amorphous-phase Ga2O3, Ga atom (with a share of the trapped electrons; neighbours O at 1.81, 1.93 and 1.95 Å; nearest metal Ga at 2.42 Å; 1.34 Å from the defect) at an O vacancy (charge 0; the missing O was bonded to 3 Ga; nearest metals Ga at 1.3 Å, Ga at 1.8 Å, Ga at 1.9 Å, Ga at 3.2 Å and Ga at 3.4 Å); DFT (r2SCAN) (remark: such values missed their lab check; a learned potential made the glass; includes a lasting rearrangement of the glass); C_Q (e²qQ/h) of ⁷¹Ga: -26.6 MHz; η_Q: 0.34
4H-silicon carbide, Cu_Si, 4H polytype, charge -2, spin 1/2, on the hexagonal site of Si, about Cs symmetry, nucleus: C with 4 Si at 1.88 to 1.91 Å, 4.75 Å from the atom with the most spin, mean of 2 alike; hybrid DFT (HSE06); carbon-13 contact hyperfine coupling: 9.23 MHz; ¹³C anisotropic hyperfine parameter b (A∥ = a + 2b): 3.77 MHz; Voronoi spin population of the atom: 0.031 electrons; PAW-sphere s spin population of the atom: 0.002 electrons; PAW-sphere p spin population of the atom: 0.019 electrons
a-InGaZnO (In:Ga:Zn = 3:1:1), Zn atom (bonded to 4 O at 1.88 to 2.09 Å), undefected host, quenched structure no. 1; LAK on r²SCAN geometries (remark: such values missed their lab check; a learned potential made the glass); QCC C_Q for Zn-67: 21.6 MHz
indium phosphide (space group #216), four-layer hexagonal inclusion on (111), two-interface total; LDA on r²SCAN geometries; potential energy offset for electrons across the fault, cation-face side minus anion-face side: 0.034 eV